Relaxed structures from a DFT study of interstitial H at the Zn core of the 30° Shockley partial in ZnTe (F-43m)

They can include metastable forms and reference structures, such as a clean host or a free molecule. Learned potentials proposed many of the starting structures, and made any amorphous part.

The defect in the dipole's cell (HTe288Zn288, charge -3), relaxed in r2SCAN:
577
Lattice="23.1802 -21.2111 1.0321 21.8721 21.2111 -1.1864 0 0 17.2967" pbc="T T T"
Zn 29.395 11.07 -0.53
Te 29.389 13.697 -0.487
Te 16.931 6.585 -0.393
Te 24.458 6.617 -0.368
Zn 19.43 7.469 -0.358
Zn 26.946 7.511 -0.441
Te 19.416 10.122 -0.378
Te 26.912 10.154 -0.439
Zn 14.386 10.997 -0.444
Zn 21.914 11.013 -0.377
Te 14.416 13.657 -0.419
Zn 24.424 14.563 -0.378
Te 21.927 13.662 -0.342
Zn 16.926 14.537 -0.345
Te 24.465 17.208 -0.297
Zn 19.501 18.09 -0.236
Zn 14.731 0.346 -0.007
Zn 19.897 -3.098 0.095
Zn 27.45 -3.084 0.108
Te 17.423 -3.986 0.168
Te 32.585 -3.888 0.232
Te 15.005 -7.521 0.36
Zn 32.575 -6.562 0.352
Zn 12.472 -3.081 0.357
Zn 10.017 -6.631 0.596
Te 10 -4.022 0.648
Zn 35.121 -3.117 0.69
Te 40.17 -4.022 0.785
Zn 5.092 -3.085 0.82
Te 42.838 -0.464 0.942
Te 5.189 -0.436 0.94
Zn 40.367 0.44 1.028
Zn 2.744 0.463 1.047
Te 35.384 -0.456 1.083
Te 40.552 3.091 1.225
Zn 5.515 3.982 1.285
Zn 35.687 4.06 1.381
Te 35.666 6.689 1.431
Zn 33.162 0.729 1.546
Zn 8.107 7.482 1.481
Te 10.688 2.978 1.565
Te 33.171 3.288 1.603
Zn 30.659 7.585 1.603
Te 30.646 10.211 1.62
Zn 13.171 3.905 1.715
Te 13.152 6.578 1.668
Te 28.191 6.647 1.723
Te 15.653 10.117 1.727
Zn 25.664 11.032 1.735
Zn 28.156 14.586 1.691
Zn 28.241 4.004 1.78
Te 20.704 6.603 1.812
Zn 15.656 7.456 1.756
Zn 23.198 7.489 1.796
Te 23.169 10.137 1.782
Zn 18.156 11 1.782
Te 18.18 13.652 1.813
Te 25.663 13.676 1.772
Zn 20.682 14.546 1.827
Te 18.285 3.07 1.868
Te 25.775 3.089 1.869
Zn 20.773 3.953 1.884
Te 20.737 17.195 1.911
Zn 23.239 18.105 1.88
Te 30.935 -0.443 1.99
Zn 11.169 0.304 1.984
Zn 25.939 0.443 2.006
Te 23.472 -0.456 2.061
Zn 18.494 0.427 2.079
Zn 23.655 -3.098 2.241
Te 16.044 -0.472 2.16
Te 26.156 -18.098 2.299
Zn 21.174 -17.218 2.341
Te 21.167 -3.982 2.266
Te 28.738 -3.954 2.31
Zn 16.164 -3.109 2.334
Te 21.249 -14.568 2.408
Te 28.755 -14.568 2.407
Zn 23.751 -13.68 2.384
Te 23.776 -11.027 2.4
Zn 18.773 -10.15 2.442
Zn 26.282 -10.145 2.414
Te 18.746 -7.509 2.414
Te 26.273 -7.492 2.372
Zn 21.235 -6.625 2.359
Zn 28.783 -6.612 2.419
Zn 31.264 -3.093 2.36
Zn 16.289 -13.668 2.5
Te 31.303 -11.057 2.499
Te 16.283 -11.032 2.526
Te 33.824 -7.494 2.545
Zn 13.753 -6.652 2.538
Te 13.713 -4.032 2.487
Zn 33.811 -10.167 2.602
Zn 11.28 -10.154 2.691
Te 11.265 -7.529 2.731
Zn 36.342 -6.643 2.768
Te 36.387 -3.986 2.868
Zn 8.808 -3.098 2.854
Zn 38.917 -3.119 2.949
Te 6.306 -3.994 2.956
Te 8.862 -0.472 3.09
Zn 44.084 0.45 3.11
Zn 6.443 0.487 3.095
Te 39.082 -0.464 3.163
Te 1.493 -0.45 3.194
Zn 36.607 0.457 3.345
Zn 39.314 3.988 3.401
Te 6.777 3.117 3.451
Te 36.826 3.109 3.535
Zn 9.366 3.93 3.64
Zn 34.414 7.551 3.621
Te 9.353 6.599 3.668
Te 31.906 6.731 3.748
Zn 31.9 4.107 3.808
Zn 11.874 7.454 3.812
Te 11.882 10.131 3.756
Zn 29.393 11.074 3.798
Te 29.389 13.701 3.84
Te 14.508 3.053 3.933
Te 29.472 3.12 3.939
Te 16.936 6.593 3.935
Zn 26.944 7.51 3.9
Te 19.417 10.125 3.947
Te 26.911 10.155 3.89
Zn 14.39 11.004 3.879
Zn 21.916 11.014 3.949
Te 14.419 13.663 3.898
Zn 24.425 14.564 3.947
Zn 16.999 3.938 4.015
Zn 24.531 3.967 4.035
Te 24.456 6.615 3.96
Zn 19.435 7.473 3.97
Te 21.927 13.663 3.982
Zn 16.928 14.541 3.976
Te 24.464 17.208 4.024
Zn 29.616 0.483 4.104
Te 22.048 3.078 4.061
Zn 19.5 18.091 4.083
Te 27.164 -0.453 4.184
Zn 22.222 0.434 4.214
Te 12.355 -0.496 4.312
Te 19.759 -0.46 4.252
Zn 14.789 0.425 4.313
Te 24.925 -3.979 4.422
Zn 19.901 -3.102 4.421
Zn 27.426 -3.091 4.443
Te 22.407 -18.11 4.492
Zn 24.919 -17.213 4.47
Te 24.997 -14.56 4.542
Te 22.495 -7.506 4.526
Zn 24.993 -6.625 4.522
Te 17.43 -3.996 4.496
Zn 20 -13.687 4.579
Zn 27.516 -13.685 4.572
Te 20.018 -11.038 4.599
Te 27.541 -11.026 4.582
Zn 22.514 -10.154 4.561
Te 30.063 -7.488 4.599
Zn 17.486 -6.633 4.58
Te 32.599 -3.893 4.576
Zn 12.455 -3.107 4.639
Te 17.508 -14.574 4.651
Zn 15.028 -10.162 4.703
Zn 30.059 -10.156 4.654
Te 15.008 -7.532 4.69
Zn 32.572 -6.561 4.68
Te 12.532 -11.026 4.836
Zn 10.021 -6.647 4.917
Te 10.002 -4.031 4.987
Zn 35.143 -3.008 5.034
Te 40.171 -4.021 5.099
Zn 5.093 -3.087 5.138
Te 5.194 -0.438 5.248
Te 42.832 -0.463 5.254
Zn 40.358 0.436 5.328
Te 35.222 -0.389 5.423
Zn 10.047 0.307 5.41
Zn 2.747 0.463 5.362
Te 40.54 3.087 5.543
Zn 5.53 3.978 5.626
Zn 35.595 4.04 5.729
Te 10.585 2.972 5.808
Te 35.658 6.677 5.761
Zn 8.116 7.465 5.84
Te 33.128 3.224 5.902
Zn 30.659 7.583 5.931
Te 30.646 10.211 5.943
Zn 13.136 3.825 6.049
Te 13.127 6.527 5.995
Te 15.643 10.102 6.049
Zn 28.147 14.58 6.02
Zn 28.268 3.98 6.144
Te 20.708 6.602 6.139
Te 28.196 6.632 6.052
Zn 15.63 7.434 6.081
Zn 23.202 7.486 6.127
Te 23.169 10.135 6.108
Zn 18.148 10.994 6.106
Zn 25.663 11.028 6.063
Te 18.175 13.649 6.137
Te 25.657 13.67 6.098
Te 30.829 -0.457 6.22
Te 18.295 3.07 6.199
Te 25.786 3.086 6.201
Zn 20.781 3.952 6.217
Zn 20.678 14.546 6.151
Te 20.735 17.196 6.234
Zn 23.24 18.105 6.203
Zn 25.93 0.44 6.346
Te 23.463 -0.458 6.393
Zn 18.503 0.425 6.402
Te 16.052 -0.466 6.479
Te 26.165 -18.099 6.623
Te 21.163 -3.985 6.595
Te 28.709 -3.978 6.631
Zn 16.153 -3.107 6.646
Zn 23.65 -3.101 6.571
Zn 31.207 -3.044 6.647
Zn 21.161 -17.222 6.661
Te 21.242 -14.573 6.731
Te 28.76 -14.573 6.739
Zn 23.744 -13.685 6.706
Te 23.768 -11.034 6.723
Zn 26.274 -10.154 6.736
Te 18.744 -7.512 6.742
Te 26.26 -7.504 6.694
Zn 21.231 -6.628 6.686
Zn 28.767 -6.623 6.741
Zn 16.274 -13.676 6.83
Te 31.306 -11.067 6.835
Zn 18.769 -10.154 6.768
Te 13.699 -4.015 6.803
Te 16.281 -11.038 6.854
Zn 33.808 -10.162 6.93
Te 33.826 -7.492 6.87
Zn 13.75 -6.635 6.853
Zn 33.118 0.719 6.896
Zn 11.279 -10.15 7.018
Te 11.265 -7.524 7.06
Zn 36.345 -6.639 7.084
Te 36.405 -3.99 7.173
Zn 8.768 -3.06 7.159
Te 6.288 -4.005 7.281
Zn 38.929 -3.117 7.27
Zn 6.482 0.399 7.417
Zn 44.084 0.448 7.425
Te 8.875 -0.505 7.547
Te 39.118 -0.47 7.469
Te 1.498 -0.449 7.512
Zn 36.612 0.373 7.59
Zn 39.28 3.971 7.718
Te 6.762 3.064 7.788
Te 36.811 3.059 7.836
Zn 34.411 7.556 7.943
Zn 9.352 3.8 7.985
Te 9.362 6.52 8.01
Zn 31.975 4.127 8.101
Te 31.904 6.75 8.078
Zn 11.862 7.443 8.13
Te 11.877 10.123 8.078
Zn 29.396 11.068 8.125
Zn 26.953 7.503 8.226
Te 26.914 10.149 8.215
Zn 14.386 11 8.199
Te 14.416 13.658 8.219
Te 29.39 13.696 8.164
Te 14.491 3.014 8.261
Te 29.533 3.074 8.263
Zn 16.972 3.926 8.33
Te 16.931 6.585 8.255
Te 24.462 6.611 8.288
Zn 19.43 7.47 8.292
Te 19.414 10.123 8.27
Zn 21.913 11.014 8.273
Te 21.924 13.664 8.306
Zn 16.924 14.54 8.3
Zn 24.422 14.565 8.272
Zn 29.623 0.382 8.4
Te 22.057 3.077 8.392
Zn 24.543 3.961 8.367
Te 24.462 17.209 8.351
Zn 19.498 18.093 8.407
Te 12.338 -0.551 8.509
Te 27.147 -0.461 8.525
Te 19.76 -0.456 8.586
Zn 14.734 0.345 8.643
Zn 22.23 0.432 8.555
Te 24.92 -3.986 8.749
Zn 19.896 -3.099 8.748
Te 22.402 -18.111 8.81
Zn 24.915 -17.214 8.788
Zn 24.99 -6.63 8.847
Te 17.422 -3.987 8.817
Zn 27.418 -3.092 8.765
Te 24.994 -14.56 8.863
Zn 19.993 -13.694 8.902
Zn 27.51 -13.679 8.893
Te 20.016 -11.045 8.923
Te 27.54 -11.02 8.904
Zn 22.512 -10.158 8.887
Te 22.492 -7.511 8.852
Te 30.067 -7.474 8.918
Zn 17.483 -6.625 8.906
Te 32.607 -3.867 8.864
Te 17.504 -14.587 8.972
Zn 15.028 -10.153 9.026
Zn 30.056 -10.137 8.973
Te 15.004 -7.521 9.01
Zn 32.576 -6.531 8.994
Zn 12.473 -3.08 9.006
Te 12.536 -11.02 9.16
Zn 10.017 -6.63 9.245
Te 10 -4.022 9.297
Zn 35.169 -3.057 9.345
Zn 33.152 0.699 9.257
Te 40.171 -4.022 9.426
Zn 5.09 -3.085 9.468
Te 42.84 -0.462 9.576
Te 5.184 -0.436 9.587
Zn 40.365 0.437 9.641
Zn 2.737 0.462 9.691
Te 35.478 -0.476 9.818
Te 40.537 3.089 9.86
Zn 5.513 3.982 9.933
Zn 35.613 4.026 10.014
Te 35.667 6.67 10.076
Zn 8.107 7.484 10.129
Te 10.687 2.978 10.214
Te 33.158 3.211 10.232
Te 13.152 6.579 10.317
Zn 30.665 7.579 10.26
Te 30.647 10.208 10.274
Zn 28.156 14.584 10.341
Zn 13.17 3.906 10.363
Zn 28.307 3.957 10.424
Te 28.206 6.617 10.375
Zn 15.655 7.458 10.403
Zn 23.2 7.488 10.446
Te 15.651 10.119 10.372
Te 23.169 10.138 10.431
Zn 18.154 11.003 10.429
Zn 25.665 11.033 10.384
Te 25.662 13.677 10.421
Te 30.982 -0.397 10.523
Te 18.287 3.071 10.518
Te 25.811 3.084 10.529
Zn 20.776 3.953 10.537
Te 20.705 6.604 10.461
Te 18.177 13.655 10.461
Zn 20.678 14.549 10.475
Zn 23.235 18.107 10.528
Zn 11.168 0.304 10.631
Te 20.733 17.198 10.559
Te 23.489 -0.453 10.733
Zn 18.498 0.428 10.735
Zn 25.965 0.438 10.7
Te 16.048 -0.471 10.812
Te 26.154 -18.098 10.946
Te 21.167 -3.981 10.918
Te 28.736 -3.955 10.946
Zn 23.655 -3.097 10.896
Zn 31.232 -2.986 10.927
Zn 21.158 -17.222 10.982
Zn 23.747 -13.682 11.03
Te 23.774 -11.03 11.048
Te 26.272 -7.494 11.018
Zn 21.234 -6.625 11.01
Zn 16.166 -3.108 10.985
Te 21.245 -14.571 11.053
Te 28.754 -14.568 11.056
Zn 16.276 -13.674 11.146
Te 31.303 -11.054 11.147
Zn 18.77 -10.151 11.091
Zn 26.28 -10.146 11.061
Te 18.746 -7.51 11.063
Zn 28.779 -6.602 11.061
Te 13.714 -4.031 11.136
Te 16.283 -11.035 11.174
Zn 33.808 -10.157 11.25
Te 33.824 -7.484 11.189
Zn 13.753 -6.651 11.187
Zn 11.279 -10.153 11.339
Te 11.265 -7.528 11.38
Zn 36.349 -6.659 11.416
Te 36.413 -4.015 11.51
Zn 8.806 -3.098 11.502
Te 6.304 -3.995 11.605
Zn 38.931 -3.122 11.601
Te 8.859 -0.471 11.736
Zn 6.439 0.487 11.742
Te 39.177 -0.476 11.818
Te 1.489 -0.448 11.841
Zn 44.078 0.451 11.752
Zn 36.707 0.417 11.979
Zn 39.304 3.984 12.042
Te 6.775 3.116 12.099
H 32.877 0.799 12.242
Te 36.832 3.09 12.16
Zn 34.418 7.554 12.249
Zn 9.365 3.93 12.287
Te 9.352 6.6 12.316
Zn 31.994 4.079 12.432
Te 31.922 6.718 12.397
Te 11.881 10.134 12.403
Zn 29.396 11.07 12.448
Zn 11.873 7.456 12.459
Zn 26.954 7.502 12.535
Te 26.915 10.149 12.536
Zn 14.392 10.997 12.53
Te 29.389 13.699 12.49
Te 14.506 3.053 12.581
Te 29.55 3.087 12.595
Te 16.934 6.595 12.582
Te 24.462 6.614 12.608
Zn 19.433 7.476 12.616
Te 19.415 10.128 12.594
Zn 21.914 11.017 12.595
Te 14.422 13.653 12.553
Te 21.924 13.666 12.629
Zn 16.929 14.537 12.629
Zn 24.423 14.566 12.594
Zn 29.796 0.424 12.738
Te 22.058 3.08 12.711
Zn 16.996 3.94 12.661
Zn 24.544 3.966 12.675
Te 24.462 17.211 12.672
Zn 19.503 18.09 12.738
Te 19.769 -0.456 12.908
Te 27.272 -0.435 12.852
Zn 22.236 0.436 12.877
Te 12.353 -0.496 12.959
Zn 14.785 0.425 12.96
Te 22.402 -18.108 13.133
Zn 24.915 -17.212 13.115
Te 17.433 -3.992 13.146
Te 24.942 -3.969 13.071
Zn 19.905 -3.098 13.073
Zn 27.443 -3.072 13.078
Te 24.998 -14.558 13.188
Zn 20.003 -13.686 13.225
Zn 27.516 -13.681 13.22
Te 20.023 -11.036 13.247
Te 27.544 -11.021 13.23
Zn 22.518 -10.148 13.209
Te 22.503 -7.5 13.175
Te 30.07 -7.475 13.241
Zn 17.489 -6.629 13.229
Zn 25.001 -6.615 13.168
Te 32.596 -3.854 13.186
Te 17.514 -14.576 13.293
Zn 15.031 -10.159 13.348
Zn 30.062 -10.145 13.301
Te 15.011 -7.528 13.338
Zn 32.575 -6.525 13.315
Zn 12.454 -3.107 13.288
Te 12.538 -11.022 13.482
Zn 10.021 -6.647 13.565
Te 10.002 -4.031 13.635
Zn 35.149 -3.079 13.66
Te 40.174 -4.024 13.758
Zn 5.091 -3.086 13.786
Zn 33.163 0.764 13.753
Te 42.858 -0.466 13.918
Te 5.19 -0.437 13.896
Zn 40.392 0.438 13.993
Zn 2.743 0.464 14.01
Te 35.453 -0.466 14.115
Zn 10.045 0.307 14.057
Te 40.551 3.091 14.187
Zn 5.528 3.979 14.273
Zn 35.665 4.071 14.339
Te 35.679 6.7 14.397
Te 10.584 2.972 14.456
Zn 8.116 7.467 14.487
Te 33.2 3.263 14.606
Te 13.126 6.527 14.642
Zn 30.674 7.571 14.565
Te 30.651 10.202 14.594
Zn 13.134 3.825 14.696
Zn 28.281 3.98 14.723
Te 28.205 6.632 14.695
Zn 15.63 7.433 14.731
Te 15.644 10.1 14.701
Zn 25.662 11.029 14.704
Te 25.657 13.671 14.743
Zn 28.146 14.581 14.667
Te 18.292 3.072 14.844
Te 25.802 3.086 14.844
Te 20.706 6.605 14.784
Zn 23.199 7.49 14.766
Te 23.168 10.137 14.753
Zn 18.148 10.992 14.756
Te 18.177 13.647 14.789
Zn 20.679 14.544 14.801
Zn 20.778 3.956 14.856
Te 20.738 17.194 14.887
Zn 23.242 18.106 14.855
Te 23.509 -0.448 15.047
Te 31.054 -0.386 14.98
Zn 18.497 0.427 15.046
Zn 25.992 0.439 14.985
Te 16.048 -0.465 15.125
Te 21.177 -3.976 15.244
Zn 23.666 -3.092 15.216
Te 26.162 -18.098 15.269
Zn 21.17 -17.217 15.308
Te 26.277 -7.486 15.341
Zn 21.241 -6.62 15.333
Te 28.748 -3.946 15.269
Zn 16.152 -3.107 15.294
Zn 31.251 -3.006 15.281
Te 21.249 -14.567 15.378
Te 28.76 -14.571 15.387
Zn 23.751 -13.677 15.353
Te 23.777 -11.025 15.371
Zn 18.779 -10.144 15.415
Zn 26.282 -10.139 15.383
Te 18.752 -7.504 15.39
Zn 28.786 -6.598 15.38
Zn 16.296 -13.662 15.469
Te 31.305 -11.064 15.482
Te 16.29 -11.027 15.5
Te 33.822 -7.485 15.51
Zn 13.75 -6.635 15.5
Te 13.698 -4.015 15.451
Zn 33.807 -10.157 15.574
Zn 11.281 -10.151 15.66
Te 11.265 -7.525 15.708
Zn 36.347 -6.658 15.74
Te 36.404 -4.006 15.832
Zn 8.767 -3.06 15.806
Te 6.287 -4.004 15.928
Zn 38.928 -3.124 15.926
Te 39.139 -0.471 16.148
Zn 6.48 0.399 16.063
Zn 44.093 0.45 16.089
Te 8.873 -0.504 16.194
Te 1.505 -0.449 16.168
Zn 36.686 0.476 16.243
Te 6.761 3.064 16.435
Zn 39.341 3.994 16.371
Te 36.854 3.117 16.487
Zn 9.351 3.8 16.633
Zn 34.424 7.557 16.577
Zn 31.921 4.108 16.727
Te 9.362 6.52 16.657
Te 31.917 6.731 16.729
Te 11.876 10.123 16.723
Zn 11.862 7.443 16.777
Te 14.49 3.014 16.908
Te 29.498 3.122 16.922
Te 22.05 3.08 17.031
Zn 16.97 3.926 16.977
Zn 24.532 3.969 16.991
Zn 29.707 0.481 17.055
Te 12.335 -0.551 17.156
Te 19.757 -0.455 17.225
Te 27.24 -0.441 17.178
Zn 22.224 0.435 17.182
Zn 24.918 -17.212 17.437
Te 24.946 -3.969 17.396
Te 22.406 -18.108 17.461
Te 24.996 -14.558 17.512
Zn 27.511 -13.678 17.541
Zn 22.522 -10.148 17.534
Te 22.505 -7.499 17.499
Zn 25.005 -6.617 17.493
Te 17.519 -14.57 17.621
Zn 20.01 -13.682 17.551
Te 20.026 -11.034 17.571
Te 27.54 -11.018 17.552
Zn 30.056 -10.139 17.621
Te 30.063 -7.474 17.566
Zn 17.485 -6.624 17.552
Zn 15.03 -10.152 17.671
Te 12.536 -11.021 17.806
